Simulation summary

| crystal | symmetry | case | method | result |
|---|---|---|---|---|
| triclinic InBiTa2O8 | P-1 | under biaxial strain of +1.6% in the (001) plane | DFT-HSE06 | cell volume per atom 13.0 Å³ per atom |
| rhombohedral Ga3Al2As2Sb3 | R3m | - | DFT-PBEsol | bulk elastic modulus 59 GPa |